Computed values

* a bilayer of PtSSe (Se-Pt-S from the bottom) on GaS midway between AbbA BaC and AbbA CbA stacking, sites lettered from the bottom, anions in capitals, strained to a common lattice: rev-vdW-DF2 (remark: not checked against measurements; sensitive to the choice of valence shells) energy relative to AbbA BaC stacking 14.02 meV per unit cell, interlayer spacing between the facing atomic planes 3.246 Å
* SnSSe (S-Sn-Se from the bottom) on GaSe bilayer with the GaSe layer on AbbA and the SnSSe layer on AcB sites, stacking written from the bottom layer up, anion sites capitalized, lattice mismatch fully accommodated by strain: optB86b-vdW (remark: not checked against measurements; sensitive to the choice of valence shells) energy relative to AbbA BaC stacking 78.65 meV per unit cell, interlayer spacing between the facing atomic planes 3.753 Å
* antiparallel bilayer of CdI2-type ZnBr2 on GaSe with its upper layer shifted 5/12 of the cell's long diagonal from AbbA AcB stacking, bottom-to-top lettering, capital letters mark anions, one common strained lattice for all layers, AbbA BaC registry at 1/3: r²SCAN+rVV10 (remark: not checked against measurements) energy relative to AbbA BaC stacking 6.87 meV per unit cell, interlayer spacing between the facing atomic planes 3.376 Å, electrostatic potential step (vacuum above minus below) 66.7 mV